## trigonal Bi2Pb2Te5 (space group P-3m1, trigonal)
r²SCAN, with a core hole results
mean EB(Te 3d5/2) with the core hole included: 572.59 eV
maximum Te 3d5/2 BE difference between sites: 0.89 eV

## BaTe3 (space group P-421m), element: Te
r²SCAN, with a core hole results
mean EB(Te 3d5/2) with the core hole included: 572.09 eV
maximum Te 3d5/2 BE difference between sites: 1.14 eV